Simulation summary

* K4MgS3 in #20: r2SCAN+rVV10 formation enthalpy -1.21 eV/atom
* Bi4Br9Ca12Na3Se3 in #223: HSEsol formation enthalpy -1.73 eV/atom